GGA-PBEsol run on triclinic Pt₅NiPd₂Fe₂ (space group P1, triclinic) finished: average DOS within approximately ±0.4 eV of the Fermi level = 0.988 states/eV per atom, spin polarisation near the Fermi level = -23.39 %, largest local spin magnetic moment μ_spin = 3.093 μB, ΔH_mix relative to FePdNi₃ (P1̄) and FePdPt₃ (P1̄) = -12.29 meV atom⁻¹
GGA-PBEsol run on Mg2Sc3Pt3 (space group P63/mcm), Co substituting for Pt, 1 in 12 finished: average DOS within approximately ±0.4 eV of the Fermi level = 0.711 states/eV per atom
HSE run on orthorhombic PtRhYSi₂ (space group Cmme, orthorhombic), Zr atom occupying an Y lattice site (ZrY), substituted fraction x = 1/6 finished: average DOS within approximately ±0.4 eV of the Fermi level = 0.279 states/eV per atom
GGA-PBEsol run on hexagonal Sn₃Sc₁₀Sb₃ (space group P6̄2m, hexagonal), neutral vacant Sb site (VSb), simulation box of 32 atoms finished: average DOS within approximately ±0.4 eV of the Fermi level = 0.946 states/eV per atom
r²SCAN run on trigonal Mo₂NbHfN₄ (space group P3m1, trigonal), neutral vacant Mo site (VMo) (site 1 of 2), simulation box of 32 atoms finished: average DOS within approximately ±0.4 eV of the Fermi level = 0.405 states/eV per atom
rMS-RPBEl run on Hf5ZrC3N3 (space group Amm2), S substituting for N (next to 5 Hf and 1 Zr), 8.33% S finished: average DOS within approximately ±0.4 eV of the Fermi level = 0.217 states/eV per atom
GGA-PBEsol run on orthorhombic CoIrZr₂ (space group Cmcm, orthorhombic) finished: average DOS within approximately ±0.4 eV of the Fermi level = 0.607 states/eV per atom, Hill shear modulus = 56.28 GPa, VRH Young's modulus = 152.8 GPa, Poisson's ratio (Hill) = 0.358, polycrystalline longitudinal sound velocity = 4.898 km/s, transverse elastic wave velocity in the polycrystal = 2.305 km/s
MS-PBEl run on tetragonal V₃B₂ (space group P4/mbm, tetragonal), Cu atom occupying a vanadium lattice site (Cu_V) (6-fold site), 16.7% Cu-doped finished: average DOS within approximately ±0.4 eV of the Fermi level = 0.584 states/eV per atom
r²SCAN+SOC run on cubic InTa₃ (space group Pm3̄n, cubic), neutral Ta-on-In antisite defect (TaIn), simulation box of 32 atoms finished: average DOS within approximately ±0.4 eV of the Fermi level = 1.046 states/eV per atom
LDA run on cubic SnV₆Ge (space group Pm3̄, cubic) finished: average DOS within approximately ±0.4 eV of the Fermi level = 1.347 states/eV per atom
GGA-PBEsol run on tetragonal Ga₄Rh₂Mn (space group P4/mmm, tetragonal), neutral Ga-on-Rh antisite defect (GaRh) (site 1 of 2), simulation box of 28 atoms (remark: doubtful: the cells may be in different spin or electronic states, so their differences needn't come from the stated change) finished: average DOS within approximately ±0.4 eV of the Fermi level = 0.447 states/eV per atom, net magnetic moment of the simulation cell (spin only) = 0.000 μB, largest local spin magnetic moment μ_spin = 0.000 μB
optB86b-vdW run on cubic BiNiSe (space group P2₁3, cubic) finished: average DOS within approximately ±0.4 eV of the Fermi level = 0.502 states/eV per atom